## HfF4(100) with one added HfF4 unit, reaction Hf* + 4 F* + 2 SiCl4(g) → HfF2Cl2(g) + 2 SiFCl3(g) at the added Hf atom (originally bonded to 6 F), 1.52 nm² cell
ωB97M-V//r2SCAN+rVV10 results
remark: r2SCAN+rVV10 missed its lab check on which materials etch
energy of the overall reaction per atom removed: 1.48 eV

## α-cristobalite SiO2(101) with 4.9 single silanols per nm², band of the torsion of OH bonded to Si (one mode per cell) at the reacting site after the step O-H* + Mo(NtBu)2(NMe2)2 → O-Mo(NtBu)2(NMe2)* + HNMe2, 1.6 nm² cell
rev-vdW-DF2 results
remark: not checked against measurements; the product may have lower forms
per-cell infrared absorption intensity for light polarized normal to the surface: 4.8 km/mol

## diamond(100)-(2×1), with one H on each dimer atom, surface C atom (bonded to H and 3 C; level with the surface's top heavy atom; one of 16 alike)
r2SCAN+rVV10 results
d_C-H: 1.09 Å
shortest C–C bond length: 1.54 Å
maximum C–C bond length: 1.62 Å

## diamond cubic Si [Fd-3m], Cl on Si's site, net spin 1 μB at charge +2 and 0 μB at charge +1
HSE06 results
remark: the spin is unsure; may be a broken-symmetry spin state; such values missed their lab check
Franck–Condon relaxation energy in charge state +2 after a vertical transition from charge state +1: 0.09 eV
HR factor, q = +2, starting at the q = +1 geometry: 5.1
energy of the effective phonon mode at charge +2, 1D configuration coordinate for the +2/+1 transition: 18 meV
Franck–Condon relaxation energy in charge state +1 after a vertical transition from charge state +2: 0.07 eV
HR factor, q = +1, starting at the q = +2 geometry: 4.2
energy of the effective phonon mode at charge +1, 1D configuration coordinate for the +2/+1 transition: 17 meV

## gas-phase reaction Co(nacnac)3 → Co(nacnac)2 + nacnac, nacnac: N,N'-dimethyl-2,4-pentanediiminato
a collision-limit estimate on ωB97M(2)//PBE0-D3(BJ) results
remark: not checked against measurements; the functionals disagree widely; far from the other functionals
log₁₀ of the upper-bound high-pressure-limit rate coefficient in s⁻¹ at 200 °C: 0.1
log₁₀ of the upper-bound high-pressure-limit rate coefficient in s⁻¹ at 300 °C: 4.4
log₁₀ of the upper-bound high-pressure-limit rate coefficient in s⁻¹ at 400 °C: 7.4

## gaseous PH2I, name: iodophosphine
binary-encounter-Bethe (BEB) theory on Hartree-Fock orbitals with an ωB97M-V threshold results
remark: not checked against measurements
total electron impact ionisation cross-section at 10 eV: 0.155 Å²
total electron impact ionisation cross-section at 12 eV: 1.05 Å²
total electron impact ionisation cross-section at 15 eV: 2.75 Å²
total electron impact ionisation cross-section at 20 eV: 5.28 Å²
total electron impact ionisation cross-section at 30 eV: 8.11 Å²
total electron impact ionisation cross-section at 50 eV: 9.71 Å²

## single Cu adatom on freestanding graphene with a divacancy passivated by 4 H atoms, one per edge atom
RPBE on r2SCAN+rVV10 geometries results
remark: not checked against measurements
E<sub>b</sub> for penetration through the sheet, from the landing site: 1.12 eV

## the reaction Al(CH3)2* + CuI* → Al(CH3)2I* + Cu* on Cu(111)
rev-vdW-DF2 results
remark: the saddle is only one stage's, and another may be higher; DFT didn't follow the whole path
Cu–I distance in the transition state, breaking bond: 3.54 Å
length of the forming Al-I bond in the transition state: 2.96 Å
magnitude of the imaginary frequency at the transition state in the rigid-slab approximation: 21 cm⁻¹
net atomic Bader charges summed over the adsorbate in the transition state: 0.19 e
ΔE<sub>ZPE</sub>‡ for the forward reaction: 0.01 eV

## the gas-phase reaction Al(iBu)Cl2 → AlHCl2 + Me2C=CH2
ωB97M-V//PBE0-D3(BJ) results
remark: not checked against measurements
reaction enthalpy at 298 K: 114.5 kJ/mol
ΔG (298 K, 1 bar): 68 kJ/mol
ΔG (500 K, 1 bar): 34 kJ/mol
ΔG (700 K, 1 bar): 0.0 kJ/mol

## diamond-cubic Ge [Fd-3m], In on Ge's site next to interstitial H, at the measured lattice, charge 0, Cs symmetry, local vibrational mode: the 3rd highest of 3, a bend or wag of H across its bonds to Ge and In
r2SCAN results
remark: the cell may be too small
mode frequency (harmonic): 348 cm⁻¹
harmonic wavenumber for a supercell of 64 lattice sites with single-k-point sampling: 368 cm⁻¹

## Al [Fm-3m], under a constant hydrostatic tension of 2 GPa, in tension along [111], other stresses relaxed, stress and strain counted from the hydrostatic state
r2SCAN results
true stress σ at a tensile strain of 1%: 1.06 GPa
true stress σ at a tensile strain of 2.5%: 2.49 GPa
true stress σ at a tensile strain of 5%: 4.57 GPa
true stress σ at a tensile strain of 7.5%: 6.33 GPa
true stress σ at a tensile strain of 10%: 7.75 GPa
true stress σ at a tensile strain of 12.5%: 8.85 GPa

## monoclinic ZrHfO<sub>4</sub> [#7], Mn<sub>Hf</sub> center, net spin moment: 2 μB for charge +1, 3 μB for charge 0
DD-r2SCAN results
remark: the spin is unsure; may be a broken-symmetry spin state; such values missed their lab check
vertical emission energy for radiative electron capture at charge state +1: 3.83 eV
vertical excitation energy from the defect level to the CBM, initial charge state 0: 6.22 eV

## tin at the Σ9 (221)[1-10] symmetric tilt grain boundary in fcc gold, replacing gold 0.6 Å from the grain-boundary plane, one solute atom for every 0.77 nm²
r2SCAN results
remark: this method missed its lab check
E<sub>seg</sub> vs. substitutional solute in bulk Au (E<sub>seg</sub> < 0: segregation favored): -0.35 eV

## amorphous indium gallium zinc oxide with an atomic ratio of In:Ga:Zn = 1:3:2, In atom (neighbours O at 2.01, 2.04, 2.06 and 2.10 Å; nearest metal Zn at 2.88 Å; 4.49 Å from the defect) at an O vacancy (charge +1; the missing O was bonded to 2 Ga and 1 Zn; nearest metals Ga at 1.7 Å, Zn at 2.9 Å, Ga at 3.0 Å, Ga at 3.1 Å and Ga at 3.3 Å)
HSE06 on r2SCAN geometries results
remark: not checked against measurements; a learned potential made the glass; this method's Ga and In couplings were 30 to 70% too small in two measured radicals; the isotropic part lacks core polarization; this form is never the stable one in HSE06
¹¹⁵In Fermi contact hyperfine coupling: 234 MHz
smallest-magnitude principal value of the ¹¹⁵In hyperfine tensor: 229 MHz
principal hyperfine parameter A<sub>ii</sub> of ¹¹⁵In (second largest in magnitude): 229 MHz
¹¹⁵In hyperfine interaction along the principal axis of strongest coupling: 244 MHz

## C vacancy near the interface of SiO2 on 4H-SiC(11-20), distance to interface 2: 3.8 Å, within 4H-SiC, site coordination: 4 Si
r2SCAN results
remark: one site in one model; includes a wider rearrangement of the stack; the carrier is trapped on other atoms nearby; the same calculation in HSE06 missed its lab check
defect level (0/-2) above E<sub>V</sub> of 4H-SiC: 2.29 eV

## amorphous indium gallium zinc oxide with an atomic ratio of In:Ga:Zn = 1:3:6, O atom (neighbours Ga at 1.86 Å (which has 4 O), Ga at 1.98 Å (4 O), Zn at 2.06 Å (4 O), Zn at 2.08 Å (4 O); 3.01 Å from the defect) at an O vacancy (charge 0; the missing O was bonded to 2 Ga and 1 Zn; nearest metals Ga at 1.3 Å, Ga at 1.7 Å, Zn at 2.3 Å, Ga at 3.1 Å and Zn at 3.1 Å), spectral broadening 1 eV, measured ZnO peak used as the energy calibration standard
r2SCAN with a full core hole results
remark: not checked against measurements; a learned potential made the glass
cross section at the 1st of 2 maxima in the O K-edge NEXAFS spectrum: 1.46 Mb
oxygen K-edge photoabsorption cross section at peak 2 of 2: 0.99 Mb

## amorphous Si<sub>3</sub>N<sub>4</sub> with one added Cu atom, electron chemical potential at midgap
r2SCAN+rVV10 on r2SCAN geometries results
remark: not checked against measurements; a learned potential made the glass; the guest binds to a flaw of the glass in some cells
most stable charge state: 1 e

## Mg–Pt pair (neutral atoms, isolated), different orbitals for different spins, lowest state found
scalar-relativistic Hartree-Fock results
remark: unlike r2SCAN's
net unpaired electron count at an internuclear distance of 1.2 Å: 2
net unpaired electron count at an internuclear distance of 1.3 Å: 2
net unpaired electron count at an internuclear distance of 2 Å: 2
net unpaired electron count at an internuclear distance of 2.2 Å: 2

## Be-doped InP (F-43m, 6.25% of In sites substituted, 1.2×10²¹ cm⁻³), periodically repeated neutral impurity, at the pure host's r2SCAN+rVV10 lattice constants, SOC not included
r2SCAN results
remark: not checked against measurements
hole Fermi energy measured down from the top of the valence band: 0.261 eV
E<sub>C</sub> − E<sub>F</sub>: 1.363 eV

## an extra K atom in amorphous SiBCN with 8% H, Fermi level at mid-gap
r2SCAN results
remark: not checked against measurements; the glass is a bond-switching model; the guest binds to a flaw of the glass in some cells
most stable charge state: 1 e

## gaseous GaH3(CO), name: carbonyltrihydridogallium
binary-encounter-Bethe (BEB) theory on Hartree-Fock orbitals with an ωB97M-V threshold results
remark: not checked against measurements
total electron impact ionisation cross-section at 12 eV: 0.327 Å²
total electron impact ionisation cross-section at 15 eV: 1.16 Å²
total electron impact ionisation cross-section at 20 eV: 2.52 Å²
total electron impact ionisation cross-section at 30 eV: 4.65 Å²
total electron impact ionisation cross-section at 50 eV: 6.41 Å²
total electron impact ionisation cross-section at 70 eV: 6.84 Å²

## heterostructure of monolayer MoS<sub>2</sub> on polar monolayer CuInP<sub>2</sub>Se<sub>6</sub>, 2×2 stacked on 1×1, lattice mismatch accommodated by straining the polar layer, polarized away from MoS<sub>2</sub> with its Cu on the far side
optB86b-vdW results
remark: not checked against measurements
valence band maximum with respect to the top-surface vacuum level: -5.790 eV
CBM energy referenced to the top-surface vacuum level: -4.749 eV

## amorphous InGaZnO<sub>4</sub> generated with a cooling rate of 270 K/ps, O atom (bonded to 2 In and 1 Ga at 1.83 to 2.13 Å), non-defective cell, melt-quench realization 1
r2SCAN with semicore states results
remark: such values missed their lab check; a learned potential made the glass; the sign means little, as η is near 1
¹⁷O QCC (C_Q): -4.65 MHz

## hexagonal Pt<sub>2</sub>YB [#180], r2SCAN-optimized geometry
r2SCAN results
specific Sharvin conductance, (0001) plane: 0.145 ×10¹⁵ S/m²
specific Sharvin conductance, (10-10) plane: 0.0980 ×10¹⁵ S/m²
specific Sharvin conductance, (11-20) plane: 0.0978 ×10¹⁵ S/m²
specific Sharvin conductance, (10-11) plane: 0.116 ×10¹⁵ S/m²

## Σ77 (8-23)[11-2] symmetric tilt grain boundary in fcc Ir
PBEsol + Landauer transport results
remark: the same calculation in r2SCAN missed its lab check
areal resistance: 0.424 fΩ m²
average reflection probability R: 46.5 %
areal Landauer conductance: 1.097 ×10¹⁵ S/m²

## amorphous Al2O3 with 7.2 OH per nm², reaction OH* + HCOOH → O2CH* + H2O, 1.11 nm² cell, gas at 10 Pa
transition-state theory on r2SCAN+rVV10 results
remark: this method missed its lab check on sticking probabilities; one patch of a glass that a learned potential made; the slab has a lower form; with estimated vibrations
log10 of the reverse rate constant in s⁻¹ at 250 °C: 11.6
decadic logarithm of the reaction probability per incident molecule at 250 °C: -0.1

## amorphous indium gallium zinc oxide with an atomic ratio of In:Ga:Zn = 1:1:4, Zn atom (bonded to 4 O; 3.07 Å from the defect) at interstitial H (charge -1; as H on metal; nearest metals Ga at 1.5 Å, In at 2.3 Å, Zn at 2.5 Å, Zn at 2.5 Å and Zn at 3.1 Å)
HSE06 on r2SCAN geometries results
remark: such values missed their lab check; a learned potential made the glass; usually not the lowest form at this charge; includes a lasting rearrangement of the glass
⁶⁷Zn quadrupolar coupling constant C_Q: -25.6 MHz

## the reaction Al(iPr-amd)(C2H5)* → Al(C2H5)* + iPr-amd* on Al/Co-terminated CoAl(110), iPr-amd: N,N'-diisopropylacetamidinate
RPBE//rev-vdW-DF2 results
remark: this method puts whole depositions too far uphill
reaction energy with each species adsorbed separately: 0.36 eV

## amorphous HfO2 with 6.7 OH per nm², reaction O-H* + HfCpCl3 → O-Hf(C5H5)Cl2* + HCl (HfCpCl3 = trichloro(cyclopentadienyl)hafnium) at a full inhibitor layer of (dimethylamino)trimethylsilane (bound by SiMe3(NMe2) + H* → SiC3H9* + C2H7N; 2.5 per nm²), 1.19 nm² cell
rev-vdW-DF2//r2SCAN+rVV10 results
remark: not checked against measurements; one patch of a glass that a learned potential made
energy of the separated products relative to the separated reactants: 0.29 eV

## one W atom on free-standing monolayer 1H-MoTe2 with one Te vacancy in the upper face, where it lands from above
r2SCAN+rVV10 results
electrons lost by W according to Bader charge analysis: 0.34 e
m<sub>Hirshfeld</sub>(W): 0.00 μ_B
total magnetic moment: 0 μ_B
shortest W–Mo interatomic distance: 2.44 Å
shortest W–Te interatomic distance: 2.77 Å

## NiAl growth by thermal ALD (Ni(C5H5)(NO) → Al(CH<sub>3</sub>)<sub>3</sub>) on NiAl(110) with Al/Ni termination, doses: 10 Pa for 2 s then 100 Pa for 10 s, with 5 s purges
a mean-field microkinetic model on optB88-vdW//rev-vdW-DF2 (worse than guessing on published processes) results
remark: this model missed its lab check; the model has no sink for the precursor's carbon, so any that stays limits growth; no growth of NiAl, with solid AlN favoured; that may be false, as this functional puts deposition too far uphill; not yet steady
net Al deposition per ALD cycle at 300 °C: 0.015 atoms/nm²
net Ni deposition per ALD cycle at 300 °C: 0.00 atoms/nm²

## F⁻ attack on Si(OH)F<sub>2</sub>-CH<sub>2</sub>SiH<sub>3</sub> (a cluster representing SiC or SiCO) with Si–C cleavage in water, 3 additional explicit water molecules, 1 M etchant, associative mechanism
ωB97M-V/SMD//B3LYP-D4 results
remark: this method missed its lab check; the change with temperature is unreliable
Δ‡G at 80 °C (greatest increase from the reactants or any preceding local minimum): 150.0 kJ/mol
log10 of the Eyring rate constant per bond (s⁻¹) at 80 °C and 1 M etchant: -9.3